Simulation summary

| compound | symmetry | functional | remark | result |
|---|---|---|---|---|
| BaMnNd$_{2}$S$_{5}$ | I4/mcm | r2SCAN | - | density 4.94 g/cm³; energy above competing phases 7 meV/atom |
| As$_{2}$Fe$_{3}$O$_{11}$Tl$_{2}$ | C2 | r2SCAN | the magnetic order is undecided | largest atomic moment 3.68 μB; magnetisation 0.00 T; lead of parallel spins over the best other order -244.3 meV per magnetic atom |
| Cu$_{3}$O$_{4}$ | C2/m | r2SCAN+rVV10 | - | volume 10 Å³/atom |
| Ta3Ir4Pd | P4/mmm | r2SCAN | - | net moment 0.0 μB/atom |
| NiMnI2 | P3m1 | r2SCAN+rVV10 | - | density 5.95 g/cm³; energy above competing phases 290 meV/atom; cohesive energy 3.14 eV/atom |
| Au$_{3}$Se$_{2}$Tl | P2$_{1}$/m | r2SCAN+rVV10 | - | density 10.18 g/cm³; cohesive energy 3.35 eV/atom |
| AlH$_{2}$In$_{3}$Te$_{4}$ | P2/m | HSE06 | - | calculated band gap 2.3 eV |
| CsCuF3 | I4/mcm | r2SCAN | - | density 5.14 g/cm³; energy above competing phases -5 meV/atom; cohesive energy 3.80 eV/atom |
| AsCdK | P6$_{3}$/mmc | HSE06 | - | calculated least direct gap 0.48 eV |
| Nb$_{3}$Si | Cmcm | r2SCAN | - | energy of formation -0.4 eV/atom |
| F$_{6}$MgPd | P$\bar{1}$ | r2SCAN+rVV10 | - | energy of formation -2.3 eV/atom |
| FePt5Si | P4/mmm | r2SCAN | - | largest atomic moment 3.67 μB; magnetisation 0.00 T; size of the spin polarisation at Fermi level 0.0 %; lead of parallel spins over the best other order -73.4 meV per magnetic atom |
| LiNaO$_{6}$TeTh | P2$_{1}$ | r2SCAN | - | energy of formation -2.4 eV/atom |
| CrRuSb4 | P2/m | r2SCAN+rVV10 | - | energy of formation -0.2 eV/atom |
| HNi$_{6}$ | R$\bar{3}$ | r2SCAN | - | energy of formation 0.1 eV/atom |
| Li5Cu9Al2Si4 | Pmm2 | r2SCAN | - | energy of formation -0.2 eV/atom |